DFT results

- MnFe2Si3 [Cmmm]: DFT-r2SCAN net magnetic moment 0.82 μB/atom
- magnesium hafnium carbide (MgHf₂C) [R3m, rhombohedral], lattice fixed to that of MgTi₂C: WC density of states within about 0.2 eV of the Fermi level 0.683 states/eV per atom, mean Fermi velocity 2.913 10⁵ m/s
- β-V2O5 [P21/m], -1% biaxial strain in the (001) plane: r²SCAN+D3(BJ) (remark: doubtful) hole mass (harmonic mean over directions) 2.555 m_e
- RhSbS [Pmn2₁, orthorhombic], uniaxial strain ε = +0.75% along [100]: rSCAN (remark: doubtful: the gap is so narrow that the bands may be crossed or inverted) calculated smallest direct gap 1.041 eV
- lanthanum indium mercury sulfide (LaInHgS₃) [Cmcm, orthorhombic], uniaxial strain ε = -1% along [100]: DFT-PBEsol volume 27.0 Å³/atom
- Ir-Mn compound Ir₄Mn [C2/m, monoclinic]: WC density of states within about 0.4 eV of the Fermi level 0.946 states/eV per atom, largest spin moment on one atom 2.171 μB
- Na₄Y₂ScInS₈ [C2/m, monoclinic], lattice fixed to that of Na₄Y₂ScInSe₈: DFT-r2SCAN mean electron effective mass 0.31 m_e
- Ti-Ag-Al compound TiAg₂Al [P4/mmm, tetragonal]: LAK (remark: doubtful) spin polarisation near the Fermi level 8.97 %
- La₃In₃Se₂S₄ [P1, triclinic]: evGW0@r²SCAN calculated smallest direct gap 1.980 eV
- InBiSe2 [R3m], +1.5% uniaxial strain along [1-100], other dimensions held: DFT (LDA) (remark: doubtful: the k-points may have missed a band edge, or a crossing of bands) hole mass (harmonic mean over directions) 0.135 m_e
- sodium molybdenum indium fluoride (NaMoIn₂F₆) [Fm3̄m, cubic]: DFT-r2SCAN mean electron effective mass 0.44 m_e
- Li-Nb-Ir-Al compound LiNbIrAl [P4₂/mmc, tetragonal]: DFT-r2SCAN volume 14.7 Å³/atom